Calculated properties

Q: What does r2SCAN meta-GGA give for an interstitial Pd atom (Pd_i) in hexagonal titanium aluminum nitride (Ti2AlN) in P63/mmc, no. 194?
A: The Bader charge on Pd is -3.09 e, the local magnetic moment on Pd is 0 Bohr magnetons, the V_rel is 14.7 Å³, the minimum Pd-Al distance is 2.24 Å and the minimum Pd-Ti distance is 2.82 Å.

Q: What does HSE06 ΔSCF on r2SCAN+rVV10 geometries give for a C atom (in a molecule with no bond to the surface; bonded to H, 2 C and Ir; one of 8 alike) of intact adsorbed (1,3-cyclohexadiene)(methylcyclopentadienyl)iridium on α-cristobalite SiO2(101) with 4.9 Q³ silanols/nm² (adsorbed at a surface density of 0.61 × 10¹⁴ per cm²) (remark: not checked against measurements)?
A: The core-level C 1s binding-energy shift (relative to C bonded to H, 2 C and Ir in gaseous Ir(MeCp)(chd), a mean over 8 such atoms) is 0.05 eV.

Q: What does transition-state theory on r2SCAN+rVV10 give for H/Nb(100) (single adatom) (remark: this method missed its lab check on barriers)?
A: The Γ_hop per path in the easiest direction at 25 °C is 9e+08 s⁻¹, the Γ_hop per path in the easiest direction at 100 °C is 6.2e+09 s⁻¹, the Γ_hop per path in the easiest direction at 250 °C is 5.8e+10 s⁻¹ and the Γ_hop per path in the easiest direction at 400 °C is 2e+11 s⁻¹.

Q: What does r2SCAN + transition-state theory with a kT/h prefactor give for an interfacial Si dangling bond (C₃ back-bonds) at nitrided SiO2 on polar 4H-SiC (0.7 Å into the 4H-SiC from interface 1, the Si face, (0001), of 4H-SiC against nitrided SiO2, total charge 0, reaction: Si• + HCl → Si-Cl + H) (remark: one path at one site in one model; not checked against measurements)?
A: The log10 of the reverse-reaction rate per second with zero-point vibrational energy correction, 125 °C is 4.6 and the log10 of the reverse-reaction rate per second with zero-point vibrational energy correction, 400 °C is 8.2.

Q: What does PBEsol (partly with r2SCAN force constants) + T-matrix and Boltzmann transport give for interstitial Si in AlSb in F-43m (charge +2, no free-carrier scattering, 1e20 defects/cm³, 300 K, relaxation-time approximation) (remark: the same calculation in r2SCAN missed its lab check on dopants that give free carriers; the defect's scattering is probably a little low)?
A: The frequency below which phonons carry 50% of the heat is 1.0 THz and the MFP below which phonons contribute 50% of the lattice thermal conductivity is 780 nm.

Task: estimate the r2SCAN+rVV10 result for the reaction Ge-O + NH3 → Ge-NH2 + H-O of one molecule with one Ge-O bond in amorphous GeO2 (at one 1.76 Å bond picked as typical, with the attacked Ge bonded to O at 1.74, O at 1.75, O at 1.76 and O at 1.77 Å, and the leaving O to 2 Ge at an angle of 126° to the bond, at the transition state) (remark: a learned potential made the glass; other bonds change too; the highest of 2 saddles; the attacked bond doesn't fully break; a higher saddle may lie on the way).
Answer: attacked-Ge Bader charge 2.51 e, Bader charge on the leaving O atom -1.26 e, net atomic charge of the molecule's N from Bader analysis -1.33 e and Bader charge of the transferred hydrogen 0.65 e

Task: estimate the PBEsol ΔSCF on r2SCAN+rVV10 geometries result for a surface Hf atom (bonded to 6 O, and to S of the adsorbate; 1.6 Å below the adsorbate-free surface's top heavy atom) beside intact adsorbed COS on hydroxylated m-HfO2(-111) with terminal and bridging OH coverages of 2.3 and 2.3 nm⁻² (adsorbed at a surface density of 0.76 × 10¹⁴ per cm²) (remark: its lab check passed, but had no case like this; its calibration, in a metal, may not carry over; at best metastable, as a reacted form is lower; less sure for a transition metal in a compound).
Answer: Hf 4f7/2 binding energy (referenced to the vacuum level of the adsorbate-free surface, calibrated to one measured line) 21.11 eV

Q: What does r2SCAN meta-GGA give for Be on Ga's site next to S on As's site in CuAu-I ordered InGaAs2 in P-4m2 (an ordered alloy, in its lowest form at each charge) (remark: not checked against measurements)?
A: The lowest eigenvalue of the elastic dipole tensor in charge state 0 (positive for lattice expansion) is -7.4 eV, the middle principal value of the elastic dipole tensor Pij at q = 0 (positive = expands the crystal) is -7.0 eV and the largest principal value of the elastic dipole tensor in charge state 0 (positive for lattice expansion) is -6.4 eV.

Task: estimate the DFT (PBEsol) result for sulfur at the coincidence-lattice interface of ruthenium (0001) with the nitrogen-terminated (111) face of TiN (area per solute 1.01 nm², supercell with 16:13 surface cells, rotation angle 13.9°, in-plane strains in TiN of 0.3% and 0.3%) (remark: the same calculation in r2SCAN missed its lab check; an idealized interface, with no sites tried inside the TiN).
Answer: ΔW_sep per solute atom (Rice-Wang), solute on the TiN fracture surface, negative for embrittlement -0.38 eV

Q: What does r2SCAN meta-GGA give for a pair of substitutional Ni and P atoms on the Cu sublattice of cubic Cu in Fm-3m, no. 225 (108-site supercell, pair separation 3.61 Å, lattice-site separation 3.57 Å, 4 common host neighbors) (remark: this method missed its lab check on indium's pairs in Cu and Ag; may not be converged with the k-mesh)?
A: The binding energy (positive for attraction) is -0.033 eV.

Q: What does r2SCAN+rVV10 give for the ligand transfer F* + SiCl3(CH3) → Cl* + SiFCl2(CH3), which hands Cl to a top Hf atom (originally bonded to 6 F) on HfF4 surface with (100) orientation (cell area 1.52 nm²)?
A: The new chlorine–hafnium bond length in the product is 2.30 Å.

Task: estimate the RPBE on r2SCAN geometries result for Sn on W's site in amorphous W36Si14N50 (mean over sites) (remark: not checked against measurements; a learned potential made the glass; the glass settled further at some sites; sites were chosen for an easy hop of the host's atom).
Answer: migration energy for exchange with a neighbouring W vacancy 0.96 eV

Task: estimate the r2SCAN meta-GGA result for an In atom (bonded to 6 O at 2.09 to 2.51 Å) in In2O3 in the amorphous phase (non-defective cell, melt-quench realization 7) (remark: such values missed their lab check, which had only other elements; a learned potential made the glass).
Answer: ¹¹⁵In nuclear quadrupole coupling constant (C_Q) 284 MHz and EFG asymmetry parameter η 0.67

Q: What does DD-RSH-CAM give for Te incorporated on the Se sublattice (Te_Se) in rhombohedral Bi2Se3 in R-3m, no. 166 (at the 6c position, 3 × Bi at ⟨d⟩ = 2.85 Å) (remark: this method missed its lab check)?
A: The only stable charge state is 0.00 e.

Task: estimate the harmonic transition-state theory on rev-vdW-DF2 result for the reaction MoO2(acac)2* → MoO2(acac)* + acac* on Mo(111) (acac: acetylacetonate) (remark: this method missed its lab check on barriers; no saddle, as the path falls straight to the products).
Answer: log10 of the rate constant of the forward reaction in s⁻¹ at 200 °C 10.1, log10 of the rate constant of the forward reaction in s⁻¹ at 300 °C 10.6 and log10 of the rate constant of the forward reaction in s⁻¹ at 400 °C 11.0

Task: estimate the r2SCAN meta-GGA result for near-interface H interstitial in the o-Hf0.5Zr0.5O2(100)/a-Al2O3 stack (within amorphous Al2O3, 3.5 Å off interface 1, attached to 1 O in charge state q = +1, to 2 Al in charge state q = -1) (remark: one site in one model; a metastable level in HSE06; the same calculation in HSE06 missed its lab check).
Answer: trap level Et(0/-1) referenced to EV of orthorhombic Hf0.5Zr0.5O2 1.83 eV

Task: estimate the BEEF-vdW on rev-vdW-DF2 geometries result for an ordered monolayer of the thiol C4H10S (R-SH → RS* + ½ H2, R = butyl) on bare CoSi2(111), ending in a Si-Co-Si trilayer (molecules packed at 5.47 per nm², 2 to a cell) (remark: this kind of calculation missed its lab check; such changes were mostly too negative).
Answer: coating-induced work function change -2.26 eV

Task: estimate the r2SCAN+rVV10 result for ferroelectric orthorhombic (Pca2_1) ZrO2(111) sandwiched between short-circuited Pd(111) electrodes (6 cation layers thick, fcc Pd strained to match the film, abrupt interfaces, single domain, polarization referenced to cubic fluorite) (remark: not checked against measurements).
Answer: out-of-plane internal field E_int in the film (positive if parallel to the polarization) -1.0 MV/cm

Task: estimate the ωB97M-V//ωB97X-D3(BJ) result for the homogeneous gas-phase protolytic reaction between RhF6 and HCOOH producing Rh(HCOO)F5 and HF.
Answer: Eckart tunneling correction factor for the highest transition state at 100 °C 1, Eckart tunneling correction factor for the highest transition state at 200 °C 1, Eckart tunneling correction factor for the highest transition state at 300 °C 1 and Eckart tunneling correction factor for the highest transition state at 400 °C 1

Q: What does r2SCAN ΔSCF on HSE06 geometries give for an O atom (bonded to 3 Al at 1.78 to 1.93 Å; 2.3 Å from the defect's centre; 4.6 Å into the amorphous Al2O3 from the other interface) at an O vacancy (charge 0; 5.4 Å into the amorphous Al2O3 from the interface) in a stack of β-phase Ga2O3(-201) with an amorphous Al2O3 overlayer (remark: atoms' shifts narrowly missed their lab check; one small model of the interface; the glass has partly ordered)?
A: The O 1s BE shift vs. the same atom without the defect is -0.52 eV.

Q: What does DFT-LDA give for perovskite CaTiO3 with 2 substitutional In_Ti and 1 V_O in 8 formula units (most favorable arrangement found, cell and ions relaxed, space group P1, referred to pseudo-cubic axes a ≤ b ≤ c) (remark: the same calculation in r2SCAN+rVV10 missed its lab check; the cell is polar, so this may be a frozen ferroelectric's response)?
A: The soft-mode frequency ωs in the a direction is 103 cm^-1, the soft phonon frequency for polarization along b is 109 cm^-1, the frequency of the c-polarised soft phonon is 67 cm^-1, the soft-mode fraction of the ionic dielectric constant along a is 0.11, the relative weight of the soft mode in the phonon part of the permittivity (E ∥ b) is 0.27 and the soft-mode fraction of the ionic dielectric constant along c is 0.18.

Q: What does r2SCAN on HSE06 geometries give for a W–vacancy defect pair (W_Hf–v_O) in ordered Hf0.5Zr0.5O2 in Pc, no. 7 (polar orthorhombic phase, Hf and Zr in alternate (001) planes, charge 0, spin 1, on the O site with 2 Hf and 2 Zr at a mean 2.19 Å, about C1 symmetry, nucleus: Hf with 6 O at 2.01 to 2.22 Å, 3.52 Å from the atom with the most spin)?
A: The site spin magnetisation (Voronoi-cell integration) is -0.016 electrons.

Q: What does r2SCAN ΔSCF on r2SCAN+rVV10 geometries give for an F atom (bonded to Si) of intact adsorbed SiF4 on hydroxylated monoclinic ZrO2(-111), with 4.5 bridging OH per nm² (coverage 0.75 per nm²) (remark: its lab check passed, but had no case like this; a bond of the surface opens)?
A: The F 1s binding energy (referenced to the vacuum level of the adsorbate-free surface, calibrated to one measured line) is 690.10 eV.

Task: estimate the HSE06 hybrid DFT result for a Li–N defect pair (Li_Mg–N_O) in periclase (MgO) (charge +3, spin 1/2, about Cs symmetry, nucleus: N with 2 O at 1.36 Å, 1 Li at 1.86 Å and 3 Mg at 2.34 to 2.46 Å, part of the defect and with the most spin).
Answer: ¹⁴N isotropic hyperfine coupling constant 37.5 MHz, ¹⁴N anisotropic hyperfine constant b (A∥ = a + 2b) 38.2 MHz, e²Qq/h (¹⁴N) 4.92 MHz, EFG asymmetry parameter η 0.42, site spin magnetisation (Voronoi-cell integration) 0.586 electrons and l = 0 projected spin population in the atom's PAW sphere 0.021 electrons

Q: What does BEEF-vdW on rev-vdW-DF2 geometries give for an ordered monolayer of the carboxylic acid C12H22O2 (R-COOH → RCOO* + H*, R = undec-10-enyl, H* on a surface anion) on uncovered (110) surface of TiO2 with the rutile structure (remark: this kind of calculation missed its lab check; sensitive to the slab's thickness; at one density or more, not every molecule is bonded to the surface; at one density or more, protons moved, so the layer isn't quite the equation's product)?
A: The energetically most favorable coverage on a per-molecule basis (out of 2.61, 3.49 and 5.23) is 2.61 molecules/nm².

Task: estimate the r2SCAN+rVV10 result for the ligand transfer F* + SOCl2 → Cl* + SOFCl, which hands Cl to a top Zr atom (originally bonded to 6 F) on β-ZrF4 (-111) surface (cell area 1.80 nm²).
Answer: Cl-Zr separation at the saddle point (bond formed in the reaction) 2.46 Å, S-F separation at the saddle point (bond formed in the reaction) 2.00 Å, interatomic S-Cl distance in the activated complex (bond cleaved by the reaction) 3.05 Å and lower bound on the imaginary frequency of the transition state 19 cm^-1

Q: What does optB86b-vdW on r2SCAN geometries give for an interstitial Ti atom (Ti_i) in cubic molybdenum silicide (Mo3Si) in Pm-3n, no. 223 (remark: not checked against measurements; it pushes an atom of Mo off its site)?
A: The E_sol(Ti) vs. bulk Ti is 6.19 eV.

Q: What does HSE06 at r2SCAN's lattice give for a P–vacancy defect pair (P_Si–v_Zr) in zircon-type ZrSiO4 (charge -1, C1 symmetry, local vibrational mode: the 2nd highest of 3 found about its light atoms, mainly a stretch of Si-O, in a phonon gap) (remark: its lab check passed, but had no case like this)?
A: The mode frequency (harmonic) is 777 cm^-1.

Q: What does RPBE//rev-vdW-DF2 give for the reaction Ru(MeCp)2* → Ru(MeCp)* + (MeCp)* on Ru(0001) precovered with 7.5 O per nm² (A = 1.59 nm²) (remark: DFT didn't follow the whole path; the reactant is unbound in this method, so this means little)?
A: The reaction barrier measured from the adsorbed reactant is 2.06 eV.

Q: What does r2SCAN ΔSCF on r2SCAN+rVV10 geometries give for an N atom (in N2, which has no bond to the surface; bonded to N; one of 2 alike) of reacted N2O (split into N2 (with no bond to the surface) and O (on Si)) on buckled-dimer Si0.5Ge0.5(100)p(2×2) surface without adsorbates (adsorbed at a surface density of 0.82 × 10¹⁴ per cm²) (remark: one random arrangement of the alloy; other products may be lower; less sure, as electrons probably drifted into a level that the hole pulls down; a charge-transfer final state, so the main line may lie higher)?
A: The N 1s binding energy (referenced to the vacuum level of the adsorbate-free surface, calibrated to one measured line) is 405.92 eV.

Q: What does B2GP-PLYP-D3(BJ)//ωB97X-D3(BJ) give for the gas-phase ion-pair formation e⁻ + As(NEt2)2(OH) → As(NEt2)2⁺ + OH⁻ + e⁻ (remark: not checked against measurements)?
A: The Eth (thermochemical, 0 K) is 7.38 eV.

Q: What does r2SCAN+rVV10 give for tetragonal (P42/nmc) HfO2:Ba with Ba at a cation-site fraction of 6.25% and compensating V_O at an O-site fraction of 3.12% (Hf30Ba2O62 SQS supercell, one configuration, matched to the polar phase's (111) plane at 0% biaxial strain, own lowest-energy orientation) (remark: this method missed its lab check; the tetragonal cell is distorted, and is tetragonal only on average)?
A: The tr(ε^S)/3 (static, relative) is 28.1, the static permittivity normal to the film at fixed strain, with its fourfold axis at about 55° to the film's normal is 28.4, the smallest principal value of εr^S (static) is 22.6, the ε2^S (static, ε1^S ≤ ε2^S ≤ ε3^S, principal values) is 28.8 and the maximum principal value of the clamped static dielectric tensor (constant strain) is 33.0.